DFT results

At the DFT (r2SCAN) level, PrMgCo4 (F-43m) (remark: 4f moments left out) shows a largest atom-resolved magnetic moment of 1.72 Bohr magnetons, a J_s of 0.72 T, a magnitude of the spin polarisation P at the Fermi energy of 65 % and an energetic preference for ferromagnetism over the lowest-lying alternative ordering of 37 meV per magnetic atom.

At the DFT (r2SCAN) level, TlFeBr3 (Immm) shows an average volume per atom of 37 Å³ per atom.

According to the RPA on formation and cohesion (on PBEsol's orbitals), Ba2Hg (I4/mmm) has a formation energy in the random phase approximation of -0.40 eV atom⁻¹ and a RPA cohesive energy of 1.69 eV atom⁻¹.

According to HSE06+D3, LiAuBr4 (C2/c) has an average volume per atom of 26 Å³ per atom.

At the DFT (r2SCAN) level, Sr2CrVO6 (Fm-3m) shows an E_f of -2.9 eV atom⁻¹.

At the DFT (r2SCAN) level, Lu2Mn3Ru (P63/mmc) shows an average volume per atom of 18 Å³ per atom.

At the DFT (r2SCAN) level, O3-NaCrO2 (R-3m) shows an average volume per atom of 10 Å³ per atom.

According to r²SCAN+rVV10, Hf5Sn2Te4S8 (C2/m) has an E_f of -1.3 eV atom⁻¹.

At the rev-vdW-DF2 level, bromine monochloride (Cmcm) shows a density of 3.35 g/cm^3 and a formation energy ΔE_cp relative to the most competing phases of -14 meV/atom.

According to DFT (r2SCAN), BaTl (Pm-3m) has a magnetic moment per atom of 0.0 μB/atom.

At the r²SCAN+U level, Ca4Mn3O7 (R3) shows an average volume per atom of 13 Å³ per atom.

According to DFT (r2SCAN), Ca2EuO3 (P-3m1) has an E_f of -3.1 eV atom⁻¹.